Computed values

With HISS, we obtain for Ga on Si's site near the interface of amorphous SiO2 on amorphous InGaZnO4 (0.3 Å into the amorphous SiO2 from interface 2, at a site bonded to 4 O) (remark: one site in one model; the same calculation in HSE06 missed its lab check) a transition level above valence band of amorphous InGaZnO4 (0/-1) of 1.39 eV.